We ran r2SCAN-D4//ωB97X-D3(BJ) on HfCl4 + CH3CH(CH3)OH → Hf(CH3CH(CH3)O)Cl3 + HCl (protonolysis, gas phase) (remark: the same calculation in ωB97M-V missed its lab check on activation energies; the saddle lies below the separated products) and found that its enthalpy of the singlet transition state relative to the separated reactants at 298 K is -16.3 kJ mol⁻¹.
We ran r2SCAN-D4//ωB97X-D3(BJ) on the gas-phase protolysis ZrCl3I + HI → ZrCl2I2 + HCl (remark: the same calculation in ωB97M-V missed its lab check on activation energies) and found that its enthalpy of the singlet transition state relative to the separated reactants at 298 K is 21.2 kJ mol⁻¹.
We ran PBE0-D3(BJ)//ωB97X-D3(BJ) on WCl5 + CH3C(O)OH → W(CH3C(O)O)Cl4 + HCl (protonolysis, gas phase) (remark: the same calculation in ωB97M-V missed its lab check on activation energies; part of the path wasn't followed, so the barrier may be higher; strong spin-orbit coupling is left out) and found that its enthalpy barrier at 298 K with respect to the free reactants on the doublet potential energy surface is -1.6 kJ mol⁻¹.
We ran CCSD(T)//ωB97X-D3(BJ) on the protolytic elimination of HCl from MoOCl3I + HI to form MoOCl2I2 in the gas phase (remark: the same calculation in ωB97M-V missed its lab check on activation energies; its basis overbinds saddles with such heavy atoms, so the barrier is probably too low) and found that its enthalpy of the singlet transition state relative to the separated reactants at 298 K is 35.1 kJ mol⁻¹.
When the reaction of Ta(CH3O)5 with SiH4 to form Ta(CH3O)4(SiH3) and CH3OH in the gas phase is calculated with PW6B95-D3(BJ)//ωB97X-D3(BJ) (remark: not checked against measurements), the enthalpy of the singlet transition state relative to the separated reactants at 298 K is 124.2 kJ mol⁻¹.
We ran PW6B95-D3(BJ)//ωB97X-D3(BJ) on the gas-phase silylation ReCl5 + SiH4 → Re(SiH3)Cl4 + HCl (remark: not checked against measurements; strong spin-orbit coupling is left out) and found that its H(TS) − H(separated reactants) at 298 K on the triplet (S = 1) surface is 90.8 kJ mol⁻¹.
We ran r2SCAN-D4//ωB97X-D3(BJ) on the gas-phase oxidative addition IrH(PF3)3 + HCl → IrH2Cl(PF3)3 (remark: the same calculation in ωB97M-V missed its lab check on activation energies) and found that its enthalpy of the singlet transition state relative to the separated reactants at 298 K is -15.3 kJ mol⁻¹.
When the ligand redistribution InH2F(g) + SiH4(g) → InH3(g) + SiH3F(g) is calculated with PBE0-D3(BJ)//ωB97X-D3(BJ) (remark: not checked against measurements), the enthalpy of the singlet transition state relative to the separated reactants at 298 K is -1.2 kJ mol⁻¹.
When the gas-phase protolysis TiCp(OH)Cl2 + H2O → TiCp(OH)2Cl + HCl is calculated with PBE0-D3(BJ)//ωB97X-D3(BJ) (remark: the same calculation in ωB97M-V missed its lab check on activation energies; the saddle lies below the separated products), the enthalpy of the singlet transition state relative to the separated reactants at 298 K is 24.7 kJ mol⁻¹.
We ran CCSD(T)//ωB97X-D3(BJ) on the ligand redistribution BBr3(g) + GeH4(g) → BHBr2(g) + GeH3Br(g) (remark: not checked against measurements; its basis overbinds saddles with such heavy atoms, so the barrier is probably too low) and found that its enthalpy of the singlet transition state relative to the separated reactants at 298 K is 93.8 kJ mol⁻¹.
When the gas-phase abstraction reaction of SiH2I2 with SiCl3 to give SiH2I and SiCl3I is calculated with PBE0-D3(BJ)//ωB97X-D3(BJ) (remark: the same calculation in ωB97M-V missed its lab check on activation energies; the saddle lies below the separated products), the enthalpy barrier at 298 K with respect to the free reactants on the doublet potential energy surface is -0.9 kJ mol⁻¹.
We ran PBE0-D3(BJ)//ωB97X-D3(BJ) on the protolytic elimination of HBr from BH2Br + H2 to form BH3 in the gas phase (remark: the same calculation in ωB97M-V missed its lab check on activation energies; the saddle lies below the separated products) and found that its enthalpy of the singlet transition state relative to the separated reactants at 298 K is 72.5 kJ mol⁻¹.
We ran ωB97M-V//ωB97X-D3(BJ) on the gas-phase oxidative addition Ir(acac)(CO)2 + HBr → IrH(acac)Br(CO)2 (acac: acetylacetonate) (remark: this method missed its lab check on activation energies) and found that its enthalpy of the singlet transition state relative to the separated reactants at 298 K is 50.5 kJ mol⁻¹.
When the gas-phase protolysis WOF4 + CH3SH → WO(CH3S)F3 + HF is calculated with r2SCAN-D4//ωB97X-D3(BJ) (remark: the same calculation in ωB97M-V missed its lab check on activation energies; the saddle lies below the separated products), the enthalpy of the singlet transition state relative to the separated reactants at 298 K is 27.0 kJ mol⁻¹.
We ran PBE0-D3(BJ)//ωB97X-D3(BJ) on the gas-phase silylation Sc(Me-amd)Cp2 + SiH4 → Sc(Me-amd)(SiH3)Cp + CpH (Me-amd: N,N'-dimethylacetamidinate) (remark: not checked against measurements; the saddle lies below the separated products) and found that its enthalpy of the singlet transition state relative to the separated reactants at 298 K is 157.4 kJ mol⁻¹.
We ran r2SCAN-D4//ωB97X-D3(BJ) on the gas-phase protolysis Ti(OH)2I2 + H2O → Ti(OH)3I + HI (remark: the same calculation in ωB97M-V missed its lab check on activation energies; the saddle lies below the separated products) and found that its enthalpy of the singlet transition state relative to the separated reactants at 298 K is 2.7 kJ mol⁻¹.
We ran ωB97M-V//ωB97X-D3(BJ) on the gas-phase protolysis MoH(NH2)Cp2 + NH3 → Mo(NH2)2Cp2 + H2 (remark: this method missed its lab check on activation energies) and found that its enthalpy of the singlet transition state relative to the separated reactants at 298 K is 185.7 kJ mol⁻¹.
When the protolytic elimination of HCl from SiCl4 + CH3SH to form SiCl3SCH3 in the gas phase is calculated with ωB97M-V//ωB97X-D3(BJ) (remark: this method missed its lab check on activation energies), the enthalpy of the singlet transition state relative to the separated reactants at 298 K is 130.4 kJ mol⁻¹.
When the gas-phase protolysis MoH2(EtCp)2 + HI → MoH2(EtCp)I + EtCpH (EtCpH: 1-ethylcyclopentadiene) is calculated with PBE0-D3(BJ)//ωB97X-D3(BJ) (remark: the same calculation in ωB97M-V missed its lab check on activation energies), the enthalpy of the singlet transition state relative to the separated reactants at 298 K is 157.7 kJ mol⁻¹.
When the protolytic elimination of HF from InHF2 + H2 to form InH2F in the gas phase is calculated with CCSD(T)//ωB97X-D3(BJ) (remark: the same calculation in ωB97M-V missed its lab check on activation energies; its basis overbinds saddles with such heavy atoms, so the barrier is probably too low), the enthalpy of the singlet transition state relative to the separated reactants at 298 K is 81.9 kJ mol⁻¹.
We ran CCSD(T)//ωB97X-D3(BJ) on the gas-phase protolysis Ta(CH3)3Cl2 + HI → Ta(CH3)2Cl2I + CH4 (remark: the same calculation in ωB97M-V missed its lab check on activation energies; its basis overbinds saddles with such heavy atoms, so the barrier is probably too low) and found that its enthalpy of the singlet transition state relative to the separated reactants at 298 K is 23.1 kJ mol⁻¹.
When the ligand redistribution Sn(CH3)4(g) + GeH4(g) → SnH(CH3)3(g) + GeH3CH3(g) is calculated with ωB97M-V//ωB97X-D3(BJ) (remark: not checked against measurements), the enthalpy of the singlet transition state relative to the separated reactants at 298 K is 280.7 kJ mol⁻¹.
We ran PBE0-D3(BJ)//ωB97X-D3(BJ) on the protolytic elimination of CH4 from Al(CH3)Cl2 + HCl to form AlCl3 in the gas phase (remark: the same calculation in ωB97M-V missed its lab check on activation energies) and found that its enthalpy of the singlet transition state relative to the separated reactants at 298 K is -1.0 kJ mol⁻¹.
When the ligand redistribution SiH3Br(g) + AlH3(g) → SiH4(g) + AlH2Br(g) is calculated with r2SCAN-D4//ωB97X-D3(BJ) (remark: not checked against measurements), the enthalpy of the singlet transition state relative to the separated reactants at 298 K is -12.8 kJ mol⁻¹.
When the gas-phase ligand exchange GeH3Cl + BH3 → GeH4 + BH2Cl is calculated with PW6B95-D3(BJ)//ωB97X-D3(BJ) (remark: not checked against measurements), the enthalpy of the singlet transition state relative to the separated reactants at 298 K is 28.1 kJ mol⁻¹.
When the gas-phase protolysis Co(Me-amd)2 + N2H4 → Co(Me-amd)(NH2NH) + HMe-amd (HMe-amd: N,N'-dimethylacetamidine, Me-amd: N,N'-dimethylacetamidinate) is calculated with r2SCAN-D4//ωB97X-D3(BJ) (remark: the same calculation in ωB97M-V missed its lab check on activation energies; the saddle lies below the separated products), the enthalpy of activation at 298 K relative to the separated reactants on the quartet path is -47.9 kJ mol⁻¹.
We ran r2SCAN-D4//ωB97X-D3(BJ) on ReCl5 + CH3CH(CH3)OH → Re(CH3CH(CH3)O)Cl4 + HCl (protonolysis, gas phase) (remark: the same calculation in ωB97M-V missed its lab check on activation energies; strong spin-orbit coupling is left out) and found that its H(TS) − H(separated reactants) at 298 K on the triplet (S = 1) surface is -25.1 kJ mol⁻¹.
When the protolytic elimination of CH4 from Ga(CH3)(OH)2 + H2O to form Ga(OH)3 in the gas phase is calculated with r2SCAN-D4//ωB97X-D3(BJ) (remark: the same calculation in ωB97M-V missed its lab check on activation energies), the enthalpy of the singlet transition state relative to the separated reactants at 298 K is 51.1 kJ mol⁻¹.
When the gas-phase abstraction Ni(CH3COCHCOCH3)2 + NH2 → Ni(CH3C(O)CHC(CH2)O)(CH3COCHCOCH3) + NH3 (acac: acetylacetonate) is calculated with PW6B95-D3(BJ)//ωB97X-D3(BJ) (remark: the same calculation in ωB97M-V missed its lab check on activation energies; a ground state's spin is unsure), the enthalpy of activation at 298 K relative to the separated reactants on the quartet path is 18.1 kJ mol⁻¹.
When the oxidative addition PtCl2(CO)2(g) + H2S(g) → PtH(SH)Cl2(CO)2(g) is calculated with ωB97M-V//ωB97X-D3(BJ) (remark: this method missed its lab check on activation energies), the enthalpy of the singlet transition state relative to the separated reactants at 298 K is 158.6 kJ mol⁻¹.
When the protolytic elimination of CH4 from SiH(CH3)3 + CH3SH to form SiH(CH3)2(SCH3) in the gas phase is calculated with CCSD(T)//ωB97X-D3(BJ) (remark: the same calculation in ωB97M-V missed its lab check on activation energies), the enthalpy of the singlet transition state relative to the separated reactants at 298 K is 221.4 kJ mol⁻¹.
When the gas-phase reaction of Ni(acac)2 with SiH2Cl2 to form Ni(SiHCl2)(acac) and acetylacetone (Hacac) (Hacac: acetylacetone (enol), acac: acetylacetonate) is calculated with r2SCAN-D4//ωB97X-D3(BJ) (remark: not checked against measurements; the saddle lies below the separated products; a ground state's spin is unsure), the H(TS) − H(separated reactants) at 298 K on the triplet (S = 1) surface is 94.1 kJ mol⁻¹.